Simulation summary

Crystal; Space group; Theory; Result
BaSn₂Te₃; C2/c; PET-OMat-S (machine-learned potential); "lowest ω_opt(Γ) (< 0 if imaginary) 23.00 1/cm; Tr(κL)/3 at room temperature 0.510 W/m-K; Tr(κL)/3 at room temperature with zero isotopic mass variance 0.512 W/m-K"
GaAl3PSb3; R3m; r2SCAN+SOC; theoretical bandgap energy 0.0 eV